When V4AlC3 MAX phase is calculated with PBE, the density is 5.232 g/cm³, the mean distance to the nearest neighbour is 2.127 Å, the lattice constant a is 2.927 Å, the lattice constant c is 22.82 Å and the mean distance from the Al site to its 12 nearest neighbours is 2.841 Å. When it is measured, the density is 5.16 g/cm³ (theoretical density from lattice parameters) and a = 2.93, c = 22.74 Å.
We ran PBE+D3 on trigonal In2SeS in P-3m1 and found that its lowest optical phonon at the zone centre (negative if imaginary) is 19.76 cm⁻¹.
We ran HSE06 on rhombohedral Sc3In2N5 in R-3m (biaxially strained by -0.75% in the (0001) plane) and found that its theoretical smallest direct gap is 3.046 eV.
When monoclinic Nd2CoSiGe in C2/m is calculated with PBE, the energy of formation is -0.69 eV/atom.